First-principles data

Q: What does a mean-field microkinetic model on rev-vdW-DF2 (worse than guessing on published processes) give for the Ni(CO)$_{4}$/SiH$_{3}$CH$_{3}$ thermal ALD process for Ni$_{2}$Si on Ni-terminated δ-Ni$_{2}$Si(100) (indexed with b < a < c) (doses: 10 Pa for 2 s then 100 Pa for 10 s, with 5 s purges) (remark: this model missed its lab check; growth from the precursor alone may be false; the model has no sink for the precursor's carbon, so any that stays limits growth; saturation is unsure, as dense layers rebuild the surface; unlimited, CVD-like growth from an endless supply of gas, off the film's composition, with solid C favoured)?
A: The net Ni growth per cycle (200 °C) is 56000 atoms/nm², the net Si growth per cycle (200 °C) is 110000 atoms/nm², the net Ni growth per cycle (300 °C) is 170000 atoms/nm², the net Si growth per cycle (300 °C) is 340000 atoms/nm², the net Ni growth per cycle (400 °C) is 160000 atoms/nm² and the net Si growth per cycle (400 °C) is 310000 atoms/nm².

Q: What does a mean-field microkinetic model on RPBE//rev-vdW-DF2 (worse than guessing on published processes) give for thermal ALD of NiSi on Ni/Si-terminated NiSi(111) from Ni(Me-amd)2, then SiHCl3, then H2 (doses: 10 Pa for 2 s then 100 Pa for 10 s then 100 Pa for 10 s, with 5 s purges, Me-amd: N,N'-dimethylacetamidinate) (remark: this model missed its lab check; growth from the precursor alone may be false; the precursor already loosens a ligand as it lands; the model has no sink for the precursor's carbon, so any that stays limits growth; no growth of NiSi, with solid Si3N4 favoured; that may be false, as this functional puts deposition too far uphill; not yet steady)?
A: The net Ni growth per cycle (100 °C) is 0.012 atoms/nm² and the net Si growth per cycle (100 °C) is 0.00 atoms/nm².